PtCo3SiS2 in No. 166 by PBE → net spin moment 0.4 μB per atom
cubic perovskite BaNbO3 in Pm-3m by PET-OMAD-S (machine-learned potential) → polycrystalline longitudinal elastic wave velocity v_l 6.636 km/s, isotropic aggregate V_S 3.661 km/s, Debye temperature from elastic constants 509.1 K
scheelite-type sodium pertechnetate in No. 88 by PBEsol → average volume per atom 14 Å^3/atom
HfZrSi4 in No. 51, (010)-plane biaxial strain: +1% by LAK → electronic density of states near the Fermi level (within about 0.4 eV) 0.223 states/eV per atom
GdPt2AgZn2 in No. 44 by PBE → net spin moment 1.2 μB per atom
CdZnSe2 in No. 186 by PBEsol → lowest ω_opt(Γ) (< 0 if imaginary) 29.75 cm-1
fluorite-type titanium hydride, -2.4% [111] uniaxial strain by r2SCAN → a-axis length 4.414 Å, mass per unit volume 3.856 g/cm3, ⟨d_NN⟩ 1.889 Å, shortest Ti–X distance (X in the first shell) 1.889 Å, longest Ti bond length in the first coordination shell 1.919 Å, mean lateral strain ε_lat 1.339 %; vs experimental value: unstrained TiH2 (fcc, Fm-3m): a = 4.44 Å, density = 3.752 g/cm³
rhombohedral barium titanate in No. 160, (0001)-plane biaxial strain: +4.5% by GW (G₀W₀@LDA) → computed E_gap 4.3 eV; vs experimental value: unstrained BaTiO3 (perovskite, P4mm): band gap = 3.3 eV (approximate)